Calculated properties

According to r2SCAN, intermetallic MoMnAl2 (P4mm, No. 99) has an elastic stiffness constant C11 of 289 GPa, an elastic stiffness constant C12 of 80.1 GPa, an elastic stiffness constant C13 of 121 GPa, an elastic stiffness constant C33 of 230 GPa, an elastic stiffness constant C44 of 179 GPa and an elastic stiffness constant C66 of 131 GPa.
According to r²SCAN+U, the barium manganese ruthenium oxide Ba4MnRuO8 (Cmmm, No. 65) has an elastic stiffness constant C11 of 196 GPa, an elastic stiffness constant C12 of 64.8 GPa, an elastic stiffness constant C13 of 59.1 GPa, an elastic stiffness constant C22 of 189 GPa, an elastic stiffness constant C23 of 64.0 GPa and an elastic stiffness constant C33 of 197 GPa.
According to r2SCAN, the palladium silicide Pd13Si2 (P-1, No. 2) has an elastic stiffness constant C24 of -11.8 GPa, an elastic stiffness constant C25 of 8.1 GPa, an elastic stiffness constant C26 of 13.6 GPa, an elastic stiffness constant C34 of -14.0 GPa, an elastic stiffness constant C35 of -9.3 GPa and an elastic stiffness constant C36 of 13.8 GPa.
According to r2SCAN, the barium calcium rhodium oxide BaCa2RhO5 (Immm, No. 71) has an elastic stiffness constant C44 of 71.3 GPa, an elastic stiffness constant C55 of 76.2 GPa and an elastic stiffness constant C66 of 43.1 GPa.
At the r2SCAN level, intermetallic ZrNiCu4 (F-43m, No. 216) shows an elastic stiffness constant C11 of 256 GPa, an elastic stiffness constant C12 of 120 GPa and an elastic stiffness constant C44 of 62.2 GPa.
At the r²SCAN+rVV10 level, C3H7FeN2O2S (P-1, No. 2) shows an elastic stiffness constant C24 of 0.9 GPa, an elastic stiffness constant C25 of -2.6 GPa, an elastic stiffness constant C26 of -2.5 GPa, an elastic stiffness constant C34 of 1.6 GPa, an elastic stiffness constant C35 of -0.2 GPa and an elastic stiffness constant C36 of -0.2 GPa.
According to r2SCAN, the yttrium gallium oxide YGaO3 (C2/c, No. 15) has an elastic stiffness constant C11 of 199 GPa, an elastic stiffness constant C12 of 120 GPa, an elastic stiffness constant C13 of 117 GPa, an elastic stiffness constant C22 of 135 GPa, an elastic stiffness constant C23 of 66.6 GPa and an elastic stiffness constant C33 of 252 GPa.
At the r2SCAN level, the gold gallium sulfide AuGaS2 (Cc, No. 9) shows an elastic stiffness constant C44 of 21.0 GPa, an elastic stiffness constant C55 of 35.6 GPa, an elastic stiffness constant C66 of 23.6 GPa, an elastic stiffness constant C15 of 12.9 GPa, an elastic stiffness constant C25 of 5.4 GPa and an elastic stiffness constant C35 of 7.0 GPa.
According to r2SCAN, Ba3P6O6N8 (P-3, No. 147) has an elastic stiffness constant C15 of -10.4 GPa.
According to r2SCAN, the tantalum tungsten silicide TaWSi4 (C2/m, No. 12) has an elastic stiffness constant C11 of 511 GPa, an elastic stiffness constant C12 of 112 GPa, an elastic stiffness constant C13 of 76.9 GPa, an elastic stiffness constant C22 of 340 GPa, an elastic stiffness constant C23 of 148 GPa and an elastic stiffness constant C33 of 391 GPa.
According to r2SCAN, intermetallic SrCu2Zn5 (Immm, No. 71) has an elastic stiffness constant C44 of 16.7 GPa, an elastic stiffness constant C55 of 29.0 GPa and an elastic stiffness constant C66 of 36.1 GPa.
At the r2SCAN level, Sc11Nb3O24 (P1) shows an elastic stiffness constant C11 of 341 GPa, an elastic stiffness constant C12 of 107 GPa, an elastic stiffness constant C13 of 115 GPa, an elastic stiffness constant C22 of 333 GPa, an elastic stiffness constant C23 of 106 GPa and an elastic stiffness constant C33 of 311 GPa.
At the r2SCAN level, Li2ZnGeO4 (Pc, No. 7) shows an elastic stiffness constant C44 of 46.5 GPa, an elastic stiffness constant C55 of 46.7 GPa, an elastic stiffness constant C66 of 39.7 GPa, an elastic stiffness constant C15 of -0.4 GPa, an elastic stiffness constant C25 of -0.8 GPa and an elastic stiffness constant C35 of 0.6 GPa.
At the r²SCAN+rVV10 level, Cs2PSe5 (P-1, No. 2) shows an elastic stiffness constant C24 of -1.7 GPa, an elastic stiffness constant C25 of -2.2 GPa, an elastic stiffness constant C26 of -1.9 GPa, an elastic stiffness constant C34 of 2.1 GPa, an elastic stiffness constant C35 of -0.8 GPa and an elastic stiffness constant C36 of -0.2 GPa.
At the r2SCAN level, Nb2Co3Pt4 (C2/m) shows an elastic stiffness constant C44 of 161 GPa, an elastic stiffness constant C55 of 95.8 GPa, an elastic stiffness constant C66 of 119 GPa, an elastic stiffness constant C15 of 30.1 GPa, an elastic stiffness constant C25 of 20.2 GPa and an elastic stiffness constant C35 of -55.6 GPa.
According to r2SCAN, intermetallic TiIr2Pd (P4/mmm, No. 123) has an elastic stiffness constant C11 of 447 GPa, an elastic stiffness constant C12 of 180 GPa, an elastic stiffness constant C13 of 212 GPa, an elastic stiffness constant C33 of 409 GPa, an elastic stiffness constant C44 of 202 GPa and an elastic stiffness constant C66 of 196 GPa.
At the r2SCAN level, intermetallic V6RuPd (Pm-3, No. 200) shows an elastic stiffness constant C11 of 420 GPa, an elastic stiffness constant C12 of 130 GPa and an elastic stiffness constant C44 of 84.6 GPa.
According to r2SCAN, Y3Pt4Ge6 (P21/m) has an elastic stiffness constant C11 of 218 GPa, an elastic stiffness constant C12 of 82.1 GPa, an elastic stiffness constant C13 of 107 GPa, an elastic stiffness constant C22 of 188 GPa, an elastic stiffness constant C23 of 115 GPa and an elastic stiffness constant C33 of 159 GPa.
According to r²SCAN+rVV10, SnSb2Se5 (P1) has an elastic stiffness constant C24 of -3.5 GPa, an elastic stiffness constant C25 of -0.2 GPa, an elastic stiffness constant C26 of -1.9 GPa, an elastic stiffness constant C34 of -10.9 GPa, an elastic stiffness constant C35 of 1.5 GPa and an elastic stiffness constant C36 of 0.2 GPa.
At the r²SCAN+rVV10 level, the strontium silver manganese telluride SrAgMnTe3 (P21/m, No. 11) shows an elastic stiffness constant C46 of -4.3 GPa.
At the r2SCAN level, Zr2PtSi2 (C2/m) shows an elastic stiffness constant C46 of 18.4 GPa.
At the r2SCAN level, intermetallic Hf3Co2RhGa3 (P-62m, No. 189) shows an elastic stiffness constant C11 of 256 GPa, an elastic stiffness constant C12 of 106 GPa, an elastic stiffness constant C13 of 140 GPa, an elastic stiffness constant C33 of 169 GPa and an elastic stiffness constant C44 of 99.7 GPa.
At the r2SCAN level, the scandium titanium niobium nitride Sc2TiNbN4 (P2/m, No. 10) shows an elastic stiffness constant C44 of 191 GPa, an elastic stiffness constant C55 of 190 GPa, an elastic stiffness constant C66 of 178 GPa, an elastic stiffness constant C15 of -28.7 GPa, an elastic stiffness constant C25 of 29.1 GPa and an elastic stiffness constant C35 of 0.4 GPa.
At the r2SCAN level, intermetallic Ca3Au8Ga3 (C2/m, No. 12) shows an elastic stiffness constant C11 of 111 GPa, an elastic stiffness constant C12 of 70.8 GPa, an elastic stiffness constant C13 of 62.8 GPa, an elastic stiffness constant C22 of 143 GPa, an elastic stiffness constant C23 of 72.3 GPa and an elastic stiffness constant C33 of 131 GPa.
According to r²SCAN+rVV10, C12H12O2 (P21/c) has an elastic stiffness constant C11 of 24.2 GPa, an elastic stiffness constant C12 of 8.9 GPa, an elastic stiffness constant C13 of 8.5 GPa, an elastic stiffness constant C22 of 15.9 GPa, an elastic stiffness constant C23 of 11.5 GPa and an elastic stiffness constant C33 of 18.6 GPa.
According to r²SCAN+U, Rb2Ni(SO4)2·6H2O (P21/c, No. 14) has an elastic stiffness constant C46 of 0.1 GPa.
At the r²SCAN+rVV10 level, Nb2NiSe2S4 (C2/m, No. 12) shows an elastic stiffness constant C44 of 29.1 GPa, an elastic stiffness constant C55 of 15.9 GPa, an elastic stiffness constant C66 of 7.3 GPa, an elastic stiffness constant C15 of 3.6 GPa, an elastic stiffness constant C25 of 3.8 GPa and an elastic stiffness constant C35 of 19.2 GPa.
At the r2SCAN level, intermetallic Ca4ZnGa3 (Pmm2, No. 25) shows an elastic stiffness constant C11 of 33.6 GPa, an elastic stiffness constant C12 of 31.2 GPa, an elastic stiffness constant C13 of 27.7 GPa, an elastic stiffness constant C22 of 89.0 GPa, an elastic stiffness constant C23 of 23.0 GPa and an elastic stiffness constant C33 of 69.6 GPa.
At the r2SCAN level, the rhodium zirconium sulfide RhZr3S6 (R-3, No. 148) shows an elastic stiffness constant C15 of -6.8 GPa.
According to r2SCAN, Nb2VTe4 (C2/m) has an elastic stiffness constant C44 of 44.2 GPa, an elastic stiffness constant C55 of 36.4 GPa, an elastic stiffness constant C66 of 38.5 GPa, an elastic stiffness constant C15 of -9.0 GPa, an elastic stiffness constant C25 of 9.8 GPa and an elastic stiffness constant C35 of 4.7 GPa.
According to r²SCAN+rVV10, Sn(SO4)2·2H2O (P21/c, No. 14) has an elastic stiffness constant C44 of 36.1 GPa, an elastic stiffness constant C55 of 31.3 GPa, an elastic stiffness constant C66 of 14.1 GPa, an elastic stiffness constant C15 of 9.7 GPa, an elastic stiffness constant C25 of -6.2 GPa and an elastic stiffness constant C35 of 2.9 GPa.
At the r2SCAN level, the zirconium tin oxide ZrSnO4 (C2/c, No. 15) shows an elastic stiffness constant C44 of 74.2 GPa, an elastic stiffness constant C55 of 147 GPa, an elastic stiffness constant C66 of 58.7 GPa, an elastic stiffness constant C15 of -6.1 GPa, an elastic stiffness constant C25 of -2.0 GPa and an elastic stiffness constant C35 of -1.9 GPa.